Simulation summary

an antiparallel bilayer of MgCl2 on GaS with its upper layer shifted 5/6 of the cell's long diagonal from AbbA AcB stacking, sites lettered from the bottom, anions in capitals, strained to a common lattice, AbbA BaC is at 1/3 by r²SCAN+rVV10 (remark: not checked against measurements) → E_rel (reference stacking: AbbA BaC) 32.84 meV per unit cell, interlayer separation measured between the facing planes of atoms 3.515 Å, electrostatic potential offset between vacuum plateaus (top minus bottom) 55.5 mV
vdW heterojunction of 1L CdCl₂ on 1L GaSe with antiparallel AbbA-AcB stacking order, stacking listed bottom to top, anions in uppercase, layers strained to a common in-plane lattice constant by rev-vdW-DF2 (remark: not checked against measurements; sensitive to the choice of valence shells) → E_rel (reference stacking: AbbA BaC) 58.45 meV per unit cell, interlayer separation measured between the facing planes of atoms 3.743 Å
an antiparallel bilayer of MgBr2 on GaSe in AbbA AcB stacking, sites lettered from the bottom, anions in capitals, strained to a common lattice by rev-vdW-DF2 (remark: not checked against measurements; sensitive to the choice of valence shells) → E_rel (reference stacking: AbbA BaC) 54.61 meV per unit cell, interlayer separation measured between the facing planes of atoms 3.862 Å